First-principles data

1. a-InGaZnO$_4$ obtained at a quenching rate of 3 K ps⁻¹, O atom (bonded to 2 In and 2 Zn; 2.34 Å from the defect) at interstitial H (charge -1; as H on metal; nearest metals Zn at 1.8 Å, In at 2.0 Å, In at 2.4 Å, Ga at 2.7 Å and Ga at 2.7 Å): r2SCAN (remark: such values missed their lab check; a learned potential made the glass; usually not the lowest form at this charge) C_Q(¹⁷O) 2.46 MHz, electric field gradient asymmetry parameter 0.85